Calculated properties

formula; symmetry; theory; remark; excess enthalpy over a mechanical mixture of Fd-3m SnS2 and Fd-3m SnSe2 [meV per atom]
ordered SnSe1.75S0.25; R3m; WC; doubtful: it includes the strain energy of another functional's geometry; 1.954
Sn4Se5S3; Cm; SCAN; doubtful: it includes the strain energy of another functional's geometry; 5.017
ordered SnSe0.5S1.5; R-3m; mBEEF; -; 2.181